First-principles data

BaCaO2H2Cl2 (space group P3m1, #156) / r²SCAN / VB1–VB2 splitting: 0.00 eV
ZrAg3TlSe4 (space group P-43m, #215) / r²SCAN+rVV10 / VB1–VB2 splitting: 0.00 eV
DyAgTe2 (space group P-421m) / r²SCAN+rVV10 / VB1–VB2 splitting: 0.14 eV
BiCaS2Cl (space group C2/m, #12) / r²SCAN+rVV10 / VB1–VB2 splitting: 0.28 eV
C11H12N4O8Zn2 (space group P-1, #2) / r²SCAN+rVV10 / VB1–VB2 splitting: 0.01 eV
MgRb2Br3Cl (space group Immm, #71) / r²SCAN+rVV10 / VB1–VB2 splitting: 0.07 eV
CaCl2-type calcium bromide (space group Pnnm, #58) / r²SCAN+rVV10 / VB1–VB2 splitting: 0.00 eV
C8H6N2S6 (space group P21/c) / r²SCAN+rVV10 / VB1–VB2 splitting: 0.08 eV
FrAsTeO6 (space group P312, #149) / r²SCAN / VB1–VB2 splitting: 0.06 eV
Mg4HgS5 (space group R3m) / r²SCAN / VB1–VB2 splitting: 0.00 eV
lead sulfide (space group P2_1/m, #11) / r²SCAN+rVV10 / VB1–VB2 splitting: 0.46 eV
CuAgTl2Cl4 (space group I-42m, #121) / r²SCAN+rVV10 / VB1–VB2 splitting: 0.01 eV
Nb5YK2O15 (space group P4/mbm, #127) / r²SCAN / VB1–VB2 splitting: 0.00 eV
TaRb3Te2S2 (space group Fmm2, #42) / r²SCAN+rVV10 / VB1–VB2 splitting: 0.28 eV
BaSiTe3 (space group P-1, #2) / r²SCAN+rVV10 / VB1–VB2 splitting: 0.21 eV
InZnKF6 (space group P-31c, #163) / r²SCAN / VB1–VB2 splitting: 0.00 eV